According to r2SCAN ΔSCF on r2SCAN+rVV10 geometries, a surface O atom (bonded to 4 La; 0.9 Å below the adsorbate-free surface's top heavy atom) beside reacted HCl (split into Cl (on La) and H (on O)) on bare hexagonal La2O3(0001) (coverage 0.83 per nm²) (remark: its lab check passed, but had no case like this; other products may be lower; a little less sure, as it converged slowly) has an E_B(O 1s) (adsorbate-free surface E_vac = 0, calibrated to one experimental line) of 533.01 eV. At the HSE06 ΔSCF on r2SCAN+rVV10 geometries level, a surface O atom (bonded to Si, and to Zr of the adsorbate; 0.4 Å below the adsorbate-free surface's top heavy atom) beside the adsorbed product of the step O-Zr(NEtMe)3* + O3 → O-Zr(NEtMe)2(NMeCHMe-OOOH)* (earlier: Zr(NEtMe)4 binds at O-H and loses NEtMe as HNEtMe) on α-cristobalite SiO2(101) with 4.9 single silanols per nm² (coverage 0.61 per nm²) (remark: its lab check passed, but had no case like this; the product may have lower forms) shows an E_B(O 1s) (adsorbate-free surface E_vac = 0, calibrated to one experimental line) of 536.10 eV and an O 1s core-level shift with respect to the substrate line of -1.85 eV. At the r2SCAN ΔSCF on r2SCAN+rVV10 geometries level, an O atom (bonded to C; 5.3 Å above the adsorbate-free surface's top heavy atom) of intact adsorbed W(CO)6 on bare, unpassivated (1̄11) surface of the monoclinic polymorph of ZrO₂ (coverage 0.75 per nm²) (remark: its lab check passed, but had no case like this) shows an E_B(O 1s) (adsorbate-free surface E_vac = 0, calibrated to one experimental line) of 537.75 eV, an O 1s core-level shift with respect to the substrate line of 2.60 eV, an O 1s initial-state shift vs. the substrate line of 1.84 eV and a final-state relaxation term in BE(O 1s) − BE(substrate O 1s) of 0.76 eV. At the PBEsol ΔSCF on r2SCAN+rVV10 geometries level, a surface O atom (bonded to 2 Hf, and to C of the adsorbate; 1.0 Å below the adsorbate-free surface's top heavy atom) beside intact adsorbed hexafluoroacetylacetone (enol) on hydroxylated monoclinic HfO₂(1̄11) slab carrying 2.3 terminal OH groups, 2.3 bridging OH groups and 2.3 H₂O molecules per square nanometer of surface (coverage 0.76 per nm²) (remark: its lab check passed, but had no case like this; at best metastable, as a reacted form is lower; a bond of the surface opens) shows an E_B(O 1s) (adsorbate-free surface E_vac = 0, calibrated to one experimental line) of 536.32 eV and an O 1s core-level shift with respect to the substrate line of 1.43 eV.